First-principles data

According to WC, ScIrCoSi (F-43m) has a computed band gap of 0.00 eV.
As measured, unstrained ZrSe2 (phase not stated) has a band gap of 1.2 eV (single crystal, 298 K, indirect, E perpendicular to c, optical transmission). At the HSE06+D3(BJ) level, ZrSe2 (R-3m) (lattice fixed to that of TiSe2) shows a computed band gap of 0.00 eV.
At the PBEsol+DMFT level, Hf2Mn3Ga (R-3m) (under an applied pressure of 20 GPa) shows a computed band gap of 0.00 eV.
At the DFT-LDA level, WNi7 (Fm-3m) (+1.6% uniaxial strain along [111]) shows a computed band gap of 0.00 eV.
According to r²SCAN, PtIrCu2Al2 (Fmm2) has a computed band gap of 0.00 eV.
According to GGA-PBEsol, Na2ZnSnSe4 (I-42m) (under an applied pressure of 2 GPa) has a computed band gap of 1.36 eV.
At the GGA-PBEsol level, In5GaAlSb7 (R3m) shows a computed band gap of 0.00 eV.
At the HSE level, Mg3La3NiPd2 (P-62m) (ε_biax = +2% in the (10-10) plane, all other strains zero) shows a computed band gap of 0.00 eV.
According to DFT-LDA, ZnCu3S4 (P-43m) has a computed band gap of 0.00 eV.
According to DFT-LDA, O'3-NaNiO2 (C2/m) (-0.75% biaxial strain in the (001) plane) has a computed band gap of 0.00 eV.
According to DFT-LDA, TaWMoS6 (Cm) (biaxial ε∥ = -2%, (001) plane) has a computed band gap of 0.00 eV.
According to r²SCAN, V2Rh3Pt (Cmmm) has a computed band gap of 0.00 eV.
At the N12 level, Cd2FeHgTe4 (Pmm2) shows a computed band gap of 0.00 eV.
At the vdW-DF-cx level, Cs2LiInCl6 (Fm-3m) shows a computed band gap of 2.61 eV.
According to HSE, LiSb3O4Br2 (Amm2) (biaxial ε∥ = -1%, (100) plane) has a computed band gap of 2.52 eV.
According to SG4, Li2CdSiS2Te2 (C2) (lattice fixed to that of Li2ZnSiS2Te2) has a computed band gap of 1.87 eV.